{"formula": "AgInTe2", "sg": "R3m, #160", "xc": "PBE", "enthalpy of formation [eV/atom]": -0.2, "lab value": "AgInTe2 (I-42d): formation enthalpy = -123 kJ/mol"}
{"formula": "Mo3S4Se2", "sg": "Cm, #8", "case": "sheet, 1 layer", "xc": "PBE+D3(BJ)", "enthalpy of formation [eV/atom]": -0.8}
{"formula": "IrPd2NiGe2", "sg": "P21/m, #11", "xc": "rVV10", "remark": "doubtful: it includes the strain energy of another functional's geometry", "enthalpy of formation [eV/atom]": -0.3}
{"formula": "TiMoSi4", "sg": "F222", "xc": "MACE-MPA-0 (machine-learned potential)", "enthalpy of formation [eV/atom]": -0.5}
{"formula": "CrB-type YGe", "xc": "PBEsol", "enthalpy of formation [eV/atom]": -1.0}
{"formula": "Al2Ga4P3As3", "sg": "P1, #1", "xc": "PBE", "enthalpy of formation [eV/atom]": -0.5}
{"formula": "1T-Nb2CS2", "case": "sheet, 1 layer", "xc": "LDA", "remark": "doubtful: it includes the strain energy of another functional's geometry", "enthalpy of formation [eV/atom]": -1.1}
{"formula": "PtNiSi2", "sg": "Pmc21, #26", "xc": "PBE", "remark": "doubtful: it includes the strain energy of another functional's geometry", "enthalpy of formation [eV/atom]": -0.5}
{"formula": "Y3InPN3", "sg": "P4/mmm, #123", "xc": "r²SCAN", "enthalpy of formation [eV/atom]": -1.2}
{"formula": "Ba6SnSiO10", "sg": "I-42m, #121", "xc": "r²SCAN", "enthalpy of formation [eV/atom]": -2.8}
{"formula": "In2TeSe", "sg": "R3m", "xc": "PET-MAD-S 1.6+D3(BJ) (machine-learned potential)", "enthalpy of formation [eV/atom]": -0.5}
{"formula": "LaYTa2O8", "sg": "P2, #3", "xc": "PBE", "enthalpy of formation [eV/atom]": -3.3}